First-principles data

PBEsol gives SrLa2P (strontium lanthanum phosphide) [R3m] (remark: without LO-TO splitting) a highest phonon wavenumber at q = 0 (without LO–TO splitting) of 277 cm^-1.
HSE06+D3(BJ) gives HfTaS2Se2 [Cm] (remark: doubtful: it includes the strain energy of another functional's geometry) an enthalpy of formation of -1.33 eV atom⁻¹.